Calculated properties

## clean Si(001)-2×1, reaction SiH2Cl2(g) → SiHCl2* + H* (dissociative adsorption; SiHCl2 goes to the Ge atom and H to the Si atom) at the two atoms of one dimer (bare Si and bare Ge), 2.36 nm² cell
transition-state theory on r²SCAN+rVV10 results
remark: this method missed its lab check on barriers
log10 of the rate constant in s⁻¹ from the adsorbed state at 800 °C: 10.4
log10 of the rate constant in s⁻¹ from the adsorbed state at 1000 °C: 10.6

## β-Si3N4(0001) with 6.0 surface NH2 and 6.0 surface NH species per square nanometre, reaction N-H* + GaMe3 → N-GaMe2* + CH4 (first ligand exchange), 1.50 nm² cell
transition-state theory on ωB97M-V//r²SCAN+rVV10 results
remark: r2SCAN+rVV10 missed its lab check on barriers
log10 of the rate constant in s⁻¹ from the adsorbed state at 300 °C: -0.1
log10 of the rate constant in s⁻¹ from the adsorbed state at 400 °C: 1.8

## clean Ge(001)-(2×1), reaction BH3(g) → BH2* + H* (dissociative adsorption) at the two atoms of one dimer (bare Ge and bare Ge), 2.56 nm² cell
transition-state theory on HSE06-D3(BJ)//r²SCAN+rVV10 results
remark: r2SCAN+rVV10 missed its lab check on barriers
log10 of the rate constant in s⁻¹ from the adsorbed state at 300 °C: 12.0
log10 of the rate constant in s⁻¹ from the adsorbed state at 400 °C: 12.2

## hydroxylated α-cristobalite SiO2(101) with 4.9 single silanols per nm², reaction O-WF5* + Si2H6 → O-WHF4* + SiH2(SiH3)F (ligand swap with a co-reactant; following O-H* + WF6 → O-WF5* + HF; the grafted W is bonded to one O of the surface), 1.63 nm² cell
transition-state theory on HSE06-D3(BJ)//r²SCAN+rVV10 results
remark: not checked against measurements
log10 of the rate constant in s⁻¹ from the adsorbed state at 300 °C: 1.3
log10 of the rate constant in s⁻¹ from the adsorbed state at 400 °C: 2.8

## H-terminated Si(001)-(2×1) with nonrebonded SB steps, reaction SiH3(g) + H* → SiH4(g) (abstraction by a radical) at a surface Si atom at a step's edge, 4.73 nm² cell
transition-state theory on r²SCAN+rVV10 results
remark: this method missed its lab check on barriers; a barrierless path may exist; the surface has already gained unpaired spins
log10 of the rate constant in s⁻¹ from the adsorbed state at 400 °C: 11.9
log10 of the rate constant in s⁻¹ from the adsorbed state at 600 °C: 12.3

## Ru(0001) whose terrace holds 1.0 Cl atoms per nm², etch step *RuO2 + *Cl → RuO2Cl(g) (the Ru is an adatom, and takes Cl from the terrace), 1.01 nm² cell
transition-state theory on rev-vdW-DF2//r²SCAN+rVV10 results
remark: not checked against measurements; a structure isn't fully relaxed; its electronic state is in doubt; the products lie above the transition state
log10 k_forward (s⁻¹) from the initial state, 25 °C: -4.4
log10 k_forward (s⁻¹) from the initial state, 250 °C: 3.4
log10 k_forward (s⁻¹) from the initial state, 600 °C: 7.5

## hydroxylated rutile SnO2(110), with 4.7 terminal OH and 4.7 bridging OH per nm², reaction O-H* + InEt3 → O-InEt2* + C2H6 (first ligand exchange), 1.29 nm² cell
transition-state theory on HSE06-D3(BJ)//r²SCAN+rVV10 results
remark: r2SCAN+rVV10 missed its lab check on barriers; a lower path may exist; other bonds change too; sensitive to the slab's thickness
log10 of the rate constant in s⁻¹ from the adsorbed state at 100 °C: 11.0
log10 of the rate constant in s⁻¹ from the adsorbed state at 200 °C: 11.4
log10 of the rate constant in s⁻¹ from the adsorbed state at 300 °C: 11.6
log10 of the rate constant in s⁻¹ from the adsorbed state at 400 °C: 11.8

## amorphous Si2N2O surface with 1.7 NH2/nm², 3.4 OH/nm² and 3.4 NH/nm², etch step (*NH)2(*O)Si(OH) + HCl(g) → (*NH)(*O)SiCl(OH) + *NH2 (HCl breaking the Si-N back bond), at the Si that starts bonded to O at 1.62, O at 1.66, N at 1.70 and N at 1.73 Å, whose 1.73 Å bond breaks, 1.18 nm² cell
transition-state theory on HSE06-D3(BJ)//r²SCAN+rVV10 results
remark: r2SCAN+rVV10 missed its lab check on barriers; a higher saddle may lie on the way; a proton is already shared or passed in the adsorbed state; its edge-sharing tetrahedra may be unusually reactive; one patch of a glass that a learned potential made; one site of one small amorphous model; the saddle covers only a later part of the step; the surface is metastable, as it has a lower form
log10 of the rate constant in s⁻¹ for reaction from the adsorbed state at 25 °C: -3.7
log10 of the rate constant in s⁻¹ for reaction from the adsorbed state at 250 °C: 3.3
log10 of the rate constant in s⁻¹ for reaction from the adsorbed state at 600 °C: 7.0

## clean Si0.5Ge0.5(001)-(2×1) strained to Si (−2.0%), reaction C (adatom) + Si (top layer) → C (top layer) + Si (adatom) (an adatom's exchange into the top layer), 2.36 nm² cell
transition-state theory on rev-vdW-DF2//r²SCAN+rVV10 results
remark: not checked against measurements; one random arrangement of the alloy
log10 of the rate coefficient for crossing the barrier, in s⁻¹, at 400 °C: 6.2
log10 of the rate coefficient for crossing the barrier, in s⁻¹, at 600 °C: 7.8
log10 of the rate coefficient for crossing the barrier, in s⁻¹, at 800 °C: 8.8
log10 of the rate coefficient for crossing the barrier, in s⁻¹, at 1000 °C: 9.5

## Al(111) whose terrace holds 3.6 Cl atoms per nm², etch step *AlCl2 + *Cl → AlCl3(g) (the Al is an adatom, and takes Cl from the terrace), 1.10 nm² cell
transition-state theory on r²SCAN+rVV10 results
remark: not checked against measurements; the products lie above the transition state
log10 of the rate coefficient for barrier crossing in s⁻¹ at 25 °C: 10.6
log10 of the rate coefficient for barrier crossing in s⁻¹ at 250 °C: 11.4
log10 of the rate coefficient for barrier crossing in s⁻¹ at 600 °C: 11.9

## hydroxylated alpha-Al2O3 (0001) surface with 15.3 bridging OH groups per square nanometre, reaction O-AlEt2* + H2O → O-AlEt(OH)* + C2H6 (co-reactant's ligand exchange; following O-H* + AlEt3 → O-AlEt2* + C2H6; the grafted Al is bonded to one O and one OH of the surface), 1.37 nm² cell
transition-state theory on r²SCAN+rVV10 results
remark: this method missed its lab check on barriers
log10 of the rate constant in s⁻¹ from the adsorbed state at 300 °C: 7.5
log10 of the rate constant in s⁻¹ from the adsorbed state at 400 °C: 8.2

## NH2- and H-covered AlN(10-10), each outermost Al bearing one NH2 and each outermost N one H, reaction N-H* + SiH2Cl2 → N-SiH2Cl* + HCl (first ligand exchange), 0.93 nm² cell
transition-state theory on ωB97M-V//r²SCAN+rVV10 results
remark: r2SCAN+rVV10 missed its lab check on barriers; a barrierless path may exist; a higher saddle may lie on the way; the saddle may be that of another motion
log10 of the rate constant in s⁻¹ from the adsorbed state at 300 °C: 2.9
log10 of the rate constant in s⁻¹ from the adsorbed state at 400 °C: 4.6

## H-covered Si(001)-2×1, strained by +1.5% in its plane, reaction Sn (second layer) + Si (top layer) → Sn (top layer) + Si (second layer) (direct exchange between the top two layers; the two bonded atoms swap places directly, with no adatom or vacancy to help), 2.44 nm² cell
transition-state theory on HSE06-D3(BJ)//r²SCAN+rVV10 results
remark: not checked against measurements
log10 of the rate coefficient for crossing the barrier, in s⁻¹, at 400 °C: -7.4
log10 of the rate coefficient for crossing the barrier, in s⁻¹, at 600 °C: -2.4
log10 of the rate coefficient for crossing the barrier, in s⁻¹, at 800 °C: 0.8
log10 of the rate coefficient for crossing the barrier, in s⁻¹, at 1000 °C: 2.9

## hydroxylated monoclinic HfO2(-111) with 2.3×10¹⁴ cm⁻² terminal and 2.3×10¹⁴ cm⁻² bridging OH groups, reaction O-H* + HfCp(NMe2)3 → O-Hf(NMe2)3* + CpH (first ligand exchange), 1.31 nm² cell
transition-state theory on rev-vdW-DF2//r²SCAN+rVV10 results
remark: r2SCAN+rVV10 missed its lab check on barriers; a higher saddle may lie on the way; a lower path may exist
log10 of the rate constant in s⁻¹ from the adsorbed state at 100 °C: 5.8
log10 of the rate constant in s⁻¹ from the adsorbed state at 200 °C: 7.3
log10 of the rate constant in s⁻¹ from the adsorbed state at 300 °C: 8.3
log10 of the rate constant in s⁻¹ from the adsorbed state at 400 °C: 8.9

## otherwise H-covered 4H-SiC(0001), reaction CH3* → CH2* + H* (decomposition of an adsorbed fragment; the group's H moves to a surface Si atom that is two bonds from its site) at two neighbouring top atoms (Si-CH3 and bare Si), 0.98 nm² cell
transition-state theory on RPBE//r²SCAN+rVV10 results
remark: r2SCAN+rVV10 missed its lab check on barriers
log10 of the rate coefficient for crossing the barrier, in s⁻¹, at 1100 °C: 8.4
log10 of the rate coefficient for crossing the barrier, in s⁻¹, at 1350 °C: 9.1
log10 of the rate coefficient for crossing the barrier, in s⁻¹, at 1600 °C: 9.6

## clean strained Si(001)-(2×1), ε_∥ = −1.5%, reaction Pb (adatom) + Si (top layer) → Pb (top layer) + Si (adatom) (an adatom's exchange into the top layer), 2.29 nm² cell
transition-state theory on HSE06-D3(BJ)//r²SCAN+rVV10 results
remark: not checked against measurements; a higher saddle may lie on the way; a structure isn't fully relaxed
log10 of the rate coefficient for crossing the barrier, in s⁻¹, at 400 °C: 1.8
log10 of the rate coefficient for crossing the barrier, in s⁻¹, at 600 °C: 4.3
log10 of the rate coefficient for crossing the barrier, in s⁻¹, at 800 °C: 5.9
log10 of the rate coefficient for crossing the barrier, in s⁻¹, at 1000 °C: 7.0